PBE0-D3(BJ) predicts that gaseous TaBr (remark: spin-orbit coupling is treated only roughly; a ground state's spin is unsure) has an energy of the quintet relative to the triplet of -14.5 kJ/mol and an open-shell broken-symmetry singlet energy relative to the triplet of 26.0 kJ/mol.
PBE0-D3(BJ) gives gaseous ReF3 an energy of the quintet relative to the triplet of 9.2 kJ/mol and an open-shell broken-symmetry singlet energy relative to the triplet of 37.0 kJ/mol.
r2SCAN-D4//PBE0-D3(BJ) predicts that gaseous CoCl has an energy of the quintet relative to the triplet of 47.2 kJ/mol and an open-shell broken-symmetry singlet energy relative to the triplet of 90.9 kJ/mol.
ωB97M(2)//PBE0-D3(BJ) predicts that gaseous TaH (remark: spin-orbit coupling is treated only roughly; a ground state's spin is unsure) has an energy of the quintet relative to the triplet of 3.1 kJ/mol and an open-shell broken-symmetry singlet energy relative to the triplet of 33.4 kJ/mol.
ωB97M-V//PBE0-D3(BJ) gives gaseous Ta(NMe2) an energy of the quintet relative to the triplet of 49.2 kJ/mol and an open-shell broken-symmetry singlet energy relative to the triplet of 31.6 kJ/mol.
ωB97M(2)//PBE0-D3(BJ) gives gaseous TaMe an energy of the quintet relative to the triplet of 29.4 kJ/mol and an open-shell broken-symmetry singlet energy relative to the triplet of 31.7 kJ/mol.